Simulation summary

Mg-doped 3C-SiC (F-43m) with 3.12% of the Si sites substituted (1.5×10²¹ cm⁻³), non-SOC calculation, ordered array of neutral impurities, host at its undoped r2SCAN lattice constants | HSE06 on r2SCAN geometries (remark: not checked against measurements; the valence band edge is ill-defined) | calculated mean energy of the lowest minority-spin impurity band in the gap (above the valence band edge) 0.38 eV | calculated bottom of the lowest minority-spin impurity band in the gap (above the valence band edge) 0.27 eV | calculated top of the lowest minority-spin impurity band in the gap (above the valence band edge) 0.98 eV | filling of the lowest minority-spin impurity band in the gap 100 % | share on Mg of the lowest minority-spin impurity band in the gap 7 % | share on Mg's neighbors of the lowest minority-spin impurity band in the gap 51 %
4H-silicon carbide (P63mc), Al–F defect pair (Al(Si)–F(i)), 4H polytype, charge -1, spin 1/2, on the hexagonal site of Si, about C1 symmetry, nucleus: Si with 4 C at 1.83 to 1.89 Å, 1.83 Å from the atom with the most spin, mean of 2 alike | DD-PBE0 on HSE06 geometries (remark: this charge is never the stable one; the isotropic part lacks core polarization) | isotropic ²⁹Si hyperfine coupling a 26.3 MHz | axial ²⁹Si hyperfine coupling b (A∥ = a + 2b) -1.19 MHz
(101) surface of α-cristobalite SiO2 with 4.9 Q³ silanols/nm², band of the C-H stretch of CH bonded to two C and O (one mode per cell) at the reacting site after the step O-HfCl3* + iPrOH → O-HfCl2(OiPr)* + HCl (earlier: HfCl4 binds at O-H and loses Cl as HCl), 1.6 nm² surface cell | rev-vdW-DF2 (remark: not checked against measurements; the product may have lower forms) | infrared intensity (per cell, field normal to the surface) 14 km/mol
dissociation of adsorbed Al(N(CH3)2)3Br into adsorbed Al(N(CH3)2)3 and adsorbed Br on Al-terminated D0₂₃-ZrAl3(110) | rev-vdW-DF2 (remark: this method missed its lab check) | activation barrier from the adsorbed reactant 0.64 eV
bare tetragonal SrTiO3(001), TiO2-ended, recoil ejection of O from the surface, kick along the outward normal to the O atom, which has 2 O-Sr and 2 O-Ti bonds to the surface and is outermost, 1.21 nm² cell at 0 K | RPBE on r2SCAN geometries (remark: not checked against measurements) | frozen-atom removal energy (to take neutral O far away with every atom frozen) 8.08 eV
monoclinic zirconia (P21/c), C–Mg defect pair (C(O)–Mg(Zr)), charge -1, spin 1/2, on the O site with 3 Zr at a mean 2.09 Å, about C1 symmetry, nucleus: C with 1 O at 1.40 Å, 3 Zr at 2.27 to 2.61 Å and 1 Mg at 2.50 Å, part of the defect and with the most spin | DFT-HSE06 (remark: this charge is never the stable one) | isotropic ¹³C hyperfine coupling a 38.8 MHz | axial ¹³C hyperfine coupling b (A∥ = a + 2b) 53.9 MHz | net spin on the atom (in its Voronoi cell) 0.599 electrons | net s spin on the atom (in its PAW sphere) 0.016 electrons | net p spin on the atom (in its PAW sphere) 0.289 electrons
amorphous In-Ga oxide (In:Ga = 1:1), Ga atom (bonded to 4 O; to 5 O without the defect; 2.19 Å from the defect) at an O vacancy (charge +2; the missing O was bonded to 3 Ga; nearest metals Ga at 2.0 Å, Ga at 2.2 Å, Ga at 2.3 Å, Ga at 3.2 Å and In at 3.5 Å) | LAK on r2SCAN geometries (remark: such values missed their lab check; a learned potential made the glass) | quadrupole coupling C_Q of ⁷¹Ga 12.9 MHz
non-crystalline Ga-Zn oxide of metal composition Ga:Zn = 5:1, Zn atom (bonded to 4 O; to 6 O without the defect; 2.75 Å from the defect) at an O vacancy holding one H (charge +1; as H on metal; the missing O was bonded to 3 Ga and 1 Zn; nearest metals Ga at 1.7 Å, Ga at 2.1 Å, Ga at 2.3 Å, Zn at 2.8 Å and Ga at 3.5 Å) | DFT-r2SCAN (remark: not checked against measurements; a learned potential made the glass; without the cell's charged background, about 0.2 eV higher per unit of positive charge; with the core hole its sign may differ) | initial-state Zn 1s binding-energy shift (relative to its element's mean in the defect-free film) 0.35 eV | initial-state Zn 1s binding-energy shift (relative to the same atom without the defect) 0.35 eV
hydroxylated α-Al2O3(0001), with 15.3 bridging OH per nm², reaction O-H* + B(OiPr)3 → O-B(OiPr)2* + iPrOH (first ligand exchange), 1.37 nm² cell | r2SCAN+rVV10 | highest occupied level of the slab (before the step, relative to vacuum) -5.57 eV | lowest unoccupied level of the slab (before the step, relative to vacuum) -0.60 eV | highest occupied level of the slab (after the step, with any gaseous product gone, relative to vacuum) -5.29 eV | lowest unoccupied level of the slab (after the step, with any gaseous product gone, relative to vacuum) -0.44 eV
inner-sphere complexation of [Ru(H2O)6]²⁺ with I⁻ in water to give [RuI(H2O)5]⁺ and H2O | PBE0-D3(BJ)/SMD//B3LYP-D4 with 12 explicit outer waters (remark: the same calculation in ωB97M-V/SMD missed its lab check; the method's mean absolute error on like measurements is 3.3 log units; a structure keeps a stray imaginary mode) | log10 of the binding constant at 25 °C 1.7
gas-phase proton-transfer ligand exchange between VOCl3 and (CH3)3CNH2 forming VO((CH3)3CNH)Cl2 + HCl | r2SCAN-D4//ωB97X-D3(BJ) (remark: the same calculation in ωB97M-V missed its lab check on activation energies) | activation enthalpy at 298 K (from separated reactants, singlet path) 30.8 kJ/mol
a 3-atom Ti cluster on bare rutile TiO2(110), lowest flat-lying form | r2SCAN+rVV10 (remark: the flat form may be barely stable, or a saddle; depends on the slab's thickness) | shortest Ti-Ti distance within the cluster 2.93 Å | shortest distance to a surface O atom 1.79 Å | net Bader charge on the cluster 3.91 e | net Hirshfeld spin moment on the cluster 1.1 μB | adhesion energy against the free cluster frozen in this shape (positive if bound) 12.52 eV
isolated slab with 8 metal-atom layers built from bulk P21/c Hf0.5Zr0.5O2 in the (101) orientation, Hf and Zr on alternating planes, each surface covered with 2 H2O per 41 Å² cell | r2SCAN+rVV10 (remark: not checked against measurements) | mean bond length in cation layer 1 (counted from the surface, mean of both faces) 2.080 Å | mean bond length in cation layer 2 (counted from the surface, mean of both faces) 2.138 Å | mean bond length in cation layer 3 (counted from the surface, mean of both faces) 2.131 Å | mean bond length in cation layer 4 (counted from the surface, mean of both faces) 2.133 Å
Hf(cyclo[C(CH2)CHCHCHCH])(CH3O)(MeCp)(CH3) adsorbed on Si-terminated HfSi(210) (axes b < c < a) | rev-vdW-DF2 (remark: an adsorbate's ring lies on the surface, and has nearly left its metal) | net Bader charge on the adsorbate -0.87 e | work function change on adsorption (one adsorbate per 2.14 nm²) -0.53 eV | highest harmonic wavenumber of the adsorbate 3149 cm-1
HfAl3 (I4/mmm), C–vacancy defect pair (C(i)–V(Al)), vacancy on the 4d Al site, in a hole beside the vacant site, D022 structure | PBEsol + defect scattering theory (remark: not checked against measurements) | residual resistivity in the dilute limit (averaged over directions) 25.9 μΩ cm per at.%
In2O3 (amorphous), O atom (bonded to 3 In; 3.57 Å from the defect) at an O vacancy holding two H (charge 0; as two H on metals; the missing O was bonded to 4 In; nearest metals In at 2.1 Å, In at 2.2 Å, In at 2.4 Å, In at 2.9 Å and In at 3.9 Å) | HSE06 on r2SCAN geometries (remark: such values missed their lab check; a learned potential made the glass) | quadrupole coupling C_Q of ¹⁷O 5.79 MHz